Computed values

[r2SCAN] La2CoIn (P4/mmm): mean Bader basin volume V_Bader of La = 24.7 Å^3, mean Bader basin volume V_Bader of Co = 24.7 Å^3, mean Bader basin volume V_Bader of In = 34.3 Å^3
[r2SCAN] FeNiRh (I4mm): mean Bader basin volume V_Bader of Fe = 10.1 Å^3, mean Bader basin volume V_Bader of Ni = 11.6 Å^3, mean Bader basin volume V_Bader of Rh = 15.8 Å^3
[r2SCAN+rVV10] Ti9Te16 (P2/m): mean Bader basin volume V_Bader of Ti = 11.1 Å^3, mean Bader basin volume V_Bader of Te = 35.0 Å^3
[r2SCAN] Sr6Au2In (Immm): mean Bader basin volume V_Bader of Sr = 26.8 Å^3, mean Bader basin volume V_Bader of Au = 46.1 Å^3, mean Bader basin volume V_Bader of In = 67.8 Å^3
[r2SCAN] La2Ni6B (R-3m): mean Bader basin volume V_Bader of La = 18.2 Å^3, mean Bader basin volume V_Bader of Ni = 13.5 Å^3, mean Bader basin volume V_Bader of B = 9.6 Å^3
[r2SCAN] Ca2Zn4InAl3 (P-4m2): mean Bader basin volume V_Bader of Ca = 14.8 Å^3, mean Bader basin volume V_Bader of Zn = 23.9 Å^3, mean Bader basin volume V_Bader of In = 25.3 Å^3, mean Bader basin volume V_Bader of Al = 16.7 Å^3
[r2SCAN] Ra3In4O9 (R-3m): mean Bader basin volume V_Bader of Ra = 26.7 Å^3, mean Bader basin volume V_Bader of In = 12.0 Å^3, mean Bader basin volume V_Bader of O = 13.9 Å^3
[r2SCAN] CoCu14Ga (Amm2): mean Bader basin volume V_Bader of Co = 11.7 Å^3, mean Bader basin volume V_Bader of Cu = 11.5 Å^3, mean Bader basin volume V_Bader of Ga = 12.3 Å^3
[r2SCAN+rVV10] C6H6Cl2CuN4 (P-1): mean Bader basin volume V_Bader of Cu = 11.2 Å^3, mean Bader basin volume V_Bader of C = 10.0 Å^3, mean Bader basin volume V_Bader of N = 12.2 Å^3, mean Bader basin volume V_Bader of H = 6.0 Å^3, mean Bader basin volume V_Bader of Cl = 30.1 Å^3
[r2SCAN+U+rVV10] RbTl2TiI6 (P1): mean Bader basin volume V_Bader of Rb = 29.0 Å^3, mean Bader basin volume V_Bader of Tl = 35.3 Å^3, mean Bader basin volume V_Bader of Ti = 11.8 Å^3, mean Bader basin volume V_Bader of I = 51.8 Å^3
[r2SCAN+U] Pu(SO4)2 (R3): mean Bader basin volume V_Bader of Pu = 16.7 Å^3, mean Bader basin volume V_Bader of S = 3.6 Å^3, mean Bader basin volume V_Bader of O = 16.9 Å^3
[r2SCAN] SrPd2Sb (R-3m): mean Bader basin volume V_Bader of Sr = 20.1 Å^3, mean Bader basin volume V_Bader of Pd = 23.4 Å^3, mean Bader basin volume V_Bader of Sb = 28.7 Å^3
[r2SCAN] Nd2Si2O7 (P21/c): mean Bader basin volume V_Bader of Nd = 16.1 Å^3, mean Bader basin volume V_Bader of Si = 2.8 Å^3, mean Bader basin volume V_Bader of O = 14.1 Å^3
[r2SCAN] Zr3Au2Zn7 (R-3m): mean Bader basin volume V_Bader of Zr = 16.7 Å^3, mean Bader basin volume V_Bader of Au = 21.2 Å^3, mean Bader basin volume V_Bader of Zn = 15.3 Å^3
[r2SCAN] LaAu5In (P4/nmm): mean Bader basin volume V_Bader of La = 20.9 Å^3, mean Bader basin volume V_Bader of Au = 21.4 Å^3, mean Bader basin volume V_Bader of In = 16.0 Å^3
[r2SCAN+rVV10] C9H10F6O5 (P21): mean Bader basin volume V_Bader of C = 5.8 Å^3, mean Bader basin volume V_Bader of H = 5.5 Å^3, mean Bader basin volume V_Bader of O = 15.1 Å^3, mean Bader basin volume V_Bader of F = 14.9 Å^3
[r2SCAN] Bi2O2(BO3) (Cmc21): mean Bader basin volume V_Bader of Bi = 16.7 Å^3, mean Bader basin volume V_Bader of B = 1.5 Å^3, mean Bader basin volume V_Bader of O = 13.5 Å^3
[r2SCAN+U] Ni(NO3)3 (Ima2): mean Bader basin volume V_Bader of Ni = 8.3 Å^3, mean Bader basin volume V_Bader of N = 5.8 Å^3, mean Bader basin volume V_Bader of O = 14.1 Å^3
[r2SCAN] RbSeO2Cl (P21/m): mean Bader basin volume V_Bader of Rb = 27.8 Å^3, mean Bader basin volume V_Bader of Se = 17.9 Å^3, mean Bader basin volume V_Bader of Cl = 32.1 Å^3, mean Bader basin volume V_Bader of O = 19.7 Å^3
[r2SCAN+rVV10] C16H12N2 (P21/c): mean Bader basin volume V_Bader of C = 10.2 Å^3, mean Bader basin volume V_Bader of H = 6.7 Å^3, mean Bader basin volume V_Bader of N = 22.1 Å^3
[r2SCAN] RbNbO(SO4)2 (Pnma): mean Bader basin volume V_Bader of Rb = 28.2 Å^3, mean Bader basin volume V_Bader of Nb = 9.7 Å^3, mean Bader basin volume V_Bader of S = 3.5 Å^3, mean Bader basin volume V_Bader of O = 16.6 Å^3
[r2SCAN] C15 Laves phase CeIr2: mean Bader basin volume V_Bader of Ce = 17.7 Å^3, mean Bader basin volume V_Bader of Ir = 18.4 Å^3
[r2SCAN+rVV10] NpCl3F (C2/m): mean Bader basin volume V_Bader of Np = 17.6 Å^3, mean Bader basin volume V_Bader of Cl = 27.5 Å^3, mean Bader basin volume V_Bader of F = 16.5 Å^3
[r2SCAN] ScCoZn11 (C2/m): mean Bader basin volume V_Bader of Sc = 12.3 Å^3, mean Bader basin volume V_Bader of Co = 13.4 Å^3, mean Bader basin volume V_Bader of Zn = 14.6 Å^3
[r2SCAN] Y2PdZn (P21/m): mean Bader basin volume V_Bader of Y = 17.4 Å^3, mean Bader basin volume V_Bader of Pd = 30.6 Å^3, mean Bader basin volume V_Bader of Zn = 25.9 Å^3
[r2SCAN+U] ErMn2O5 (Pbam): mean Bader basin volume V_Bader of Er = 12.2 Å^3, mean Bader basin volume V_Bader of Mn = 7.6 Å^3, mean Bader basin volume V_Bader of O = 11.7 Å^3
[r2SCAN] ZnH2C4O4 (C2/c): mean Bader basin volume V_Bader of Zn = 11.0 Å^3, mean Bader basin volume V_Bader of H = 5.2 Å^3, mean Bader basin volume V_Bader of C = 8.2 Å^3, mean Bader basin volume V_Bader of O = 16.4 Å^3
[r2SCAN] LaZrZn2 (P4/mmm): mean Bader basin volume V_Bader of La = 24.9 Å^3, mean Bader basin volume V_Bader of Zr = 17.5 Å^3, mean Bader basin volume V_Bader of Zn = 22.6 Å^3
[r2SCAN] MgPtIn4 (I4/mcm): mean Bader basin volume V_Bader of Mg = 6.6 Å^3, mean Bader basin volume V_Bader of Pt = 27.1 Å^3, mean Bader basin volume V_Bader of In = 24.7 Å^3
[r2SCAN] SmOF (Pnma): mean Bader basin volume V_Bader of Sm = 14.8 Å^3, mean Bader basin volume V_Bader of O = 12.4 Å^3, mean Bader basin volume V_Bader of F = 12.5 Å^3
[r2SCAN] Nb5Mo3 (P4/mmm): mean Bader basin volume V_Bader of Nb = 16.1 Å^3, mean Bader basin volume V_Bader of Mo = 18.5 Å^3
[r2SCAN] AgNi2S4 (Fd-3m): mean Bader basin volume V_Bader of Ag = 20.1 Å^3, mean Bader basin volume V_Bader of Ni = 9.6 Å^3, mean Bader basin volume V_Bader of S = 19.9 Å^3